Formula	Symmetry	Case	Theory	Result
W2Se3Te	-	sheet	DFT (PBE)	reciprocal of the direction-averaged inverse hole effective mass 0.439 m0
Mo	Im-3m	neutral Mo vacancy, 32-atom cell	DFT (PBE)	mean radial displacement of the defect's first coordination shell (positive outward) -0.012 Å; maximum host-atom displacement 0.031 Å